Computed values

At the rSCAN level, D019 Al3Ti shows a ΔHf of -0.4 eV/atom. In experiments on Al3Ti (γ, I4/mmm), the formation enthalpy is -142.3 kJ/mol. According to DFT-r2SCAN, Mn3AuN (Pm-3m) (remark: not the ground state) has a ΔHf of -0.5 eV/atom. According to PET-OMat-S (machine-learned potential), Ge5Sn3 (P-4m2) has a ΔHf of 0.1 eV/atom. According to MACE-MPA-0 (machine-learned potential), hexagonal Au2ScMgSi2 (P-6m2, no. 187) has a ΔHf of -0.6 eV/atom. At the DFT-HSE06 level, trigonal WNbTa2C2 (P3m1, no. 156) (remark: doubtful: it includes the strain energy of another functional's geometry) shows a ΔHf of -0.6 eV/atom. According to PET-OMat-S (machine-learned potential), tetragonal Hg2CuBS4 (I-4, no. 82) has a ΔHf of -0.2 eV/atom. According to AM05, monoclinic Pt10WMn (C2/m, no. 12) (remark: not the ground state; doubtful: it includes the strain energy of another functional's geometry) has a ΔHf of -0.2 eV/atom. According to PET-OMat-S (machine-learned potential), TaVMn (Imma) has a ΔHf of -0.3 eV/atom. At the DFT (LDA) level, MgZnCdSe3 (P21) (remark: doubtful: it includes the strain energy of another functional's geometry) shows a ΔHf of -0.8 eV/atom. According to DFT-r2SCAN, tetragonal ScAgTe2 (P-4m2, no. 115) has a ΔHf of -0.8 eV/atom. According to DFT-PBEsol, SnGe9 (R3m) has a ΔHf of 0.0 eV/atom. At the DFT-r2SCAN level, LiBaScSb2 (I-4m2) shows a ΔHf of -1.1 eV/atom. According to DFT (LDA), YSc2InN4 (P4mm) (remark: doubtful: it includes the strain energy of another functional's geometry) has a ΔHf of -1.6 eV/atom. At the DFT-PBEsol level, orthorhombic CoVZr (Imma, no. 74) shows a ΔHf of -0.3 eV/atom. At the DFT (LDA) level, Ir2CoNiGe8 (I4/mmm) (remark: doubtful: it includes the strain energy of another functional's geometry) shows a ΔHf of -0.2 eV/atom. At the DFT-HSE06 level, LaCuP2 (I-4m2) (remark: doubtful: it includes the strain energy of another functional's geometry) shows a ΔHf of -1.0 eV/atom. At the DFT-r2SCAN level, TiCr5Se6 (P-31m) (remark: doubtful) shows a ΔHf of -0.8 eV/atom. At the SG4 level, orthorhombic ordered W0.75Mo0.25Ta2 (Immm, no. 71) shows a ΔHf of -0.1 eV/atom. At the DFT (LDA) level, tetragonal AlZnSc2 (P4/mmm, no. 123) (remark: doubtful: it includes the strain energy of another functional's geometry) shows a ΔHf of -0.4 eV/atom. At the DFT-PBEsol level, trigonal Sn2CuPd2 (P-3m1, no. 164) shows a ΔHf of -0.4 eV/atom. According to WC, tetragonal Cu2BeSiSe4 (I-42m, no. 121) (remark: doubtful: it includes the strain energy of another functional's geometry) has a ΔHf of -0.4 eV/atom. At the DFT-HSE06 level, rhombohedral ZnHg3STe3 (R3m, no. 160) shows a ΔHf of -0.3 eV/atom. At the optB88-vdW level, orthorhombic K2Rb2SeS (Pmn21, no. 31) (remark: doubtful: it includes the strain energy of another functional's geometry) shows a ΔHf of -1.2 eV/atom. At the DFT-PBEsol level, orthorhombic Co5Hf (Cmmm, no. 65) shows a ΔHf of -0.1 eV/atom. According to vdW-DF-cx, Sc2TeSe3 (P-4m2) has a ΔHf of -1.2 eV/atom. At the DFT (LDA) level, tetragonal GaPd5Se (P4/mmm, no. 123) (remark: doubtful: it includes the strain energy of another functional's geometry) shows a ΔHf of -0.4 eV/atom. According to DFT-r2SCAN, Sc9Ni2Pd (Immm) has a ΔHf of -0.3 eV/atom. According to PET-OMAD-S+D3(BJ) (machine-learned potential), rhombohedral In2Sb2S3Se3 (R3m, no. 160) has a ΔHf of -0.4 eV/atom. At the DFT-PBEsol level, orthorhombic AlGaB2Sb4 (Amm2, no. 38) shows a ΔHf of 0.3 eV/atom. According to DFT-r2SCAN, trigonal Zn2YBaGe2 (P-3m1, no. 164) has a ΔHf of -0.7 eV/atom. At the DFT-HSE06 level, LiTaF6 (Fm-3m) shows a ΔHf of -3.4 eV/atom. At the DFT-r2SCAN level, orthorhombic TiWSiGe (Pmm2, no. 25) shows a ΔHf of -0.2 eV/atom.